DFT results

DFT-r2SCAN run on Sr4NiPdAg2 [P-6m2, no. 187] finished: heat of formation = -0.20 eV atom⁻¹
DFT-r2SCAN run on SrYIr4 [F-43m, no. 216] finished: heat of formation = -0.59 eV atom⁻¹
r2SCAN+rVV10 run on Na4CaBi2 [R3m, no. 160] finished: heat of formation = -0.62 eV atom⁻¹
DFT-r2SCAN run on SrPbS2 [R-3m, no. 166] finished: heat of formation = -1.55 eV atom⁻¹
r2SCAN+rVV10 run on lithium diselenide (Li2Se2) [P6_3/mmc, no. 194] finished: heat of formation = -1.01 eV atom⁻¹
r2SCAN+rVV10 run on lithium tetrasilicate (Li2Si4O9) [P4_2, no. 77] finished: heat of formation = -2.89 eV atom⁻¹
r2SCAN+rVV10 run on scandium oxyiodide (ScOI) [C2/m, no. 12] finished: heat of formation = -2.84 eV atom⁻¹
DFT-r2SCAN run on Ra2AgAu [Amm2, no. 38] finished: heat of formation = -0.45 eV atom⁻¹